C on O's site with added H near the interface of amorphous Al2O3 on amorphous InGa3Zn2O8, 1.8 Å into the amorphous InGa3Zn2O8 from interface 1
functional: HISS
remark: one site in one model; shallow levels aren't counted; the passivant doesn't stay bonded at the defect; includes a wider rearrangement of the stack
energetically favored charge state with the Fermi level at the top of the valence band of amorphous InGa3Zn2O8: 7 e
stable charge state at the CBM of amorphous InGa3Zn2O8: -1 e

indium on the hafnium site near the interface of a-HfO2 on a-InGa3Zn2O8, a-HfO2 side, 2.2 Å from interface 2, site with 6 O nearest neighbors
functional: HSE06 hybrid DFT
remark: one site in one model; shallow levels aren't counted
energetically favored charge state with the Fermi level at the top of the valence band of amorphous InGa3Zn2O8: 1 e
stable charge state at the CBM of amorphous InGa3Zn2O8: -1 e